Task: estimate the HSE06 result for CdBa₂P₂ [#36] (on the lattice of Ba2MgP2).
Answer: calculated direct band gap 1.404 eV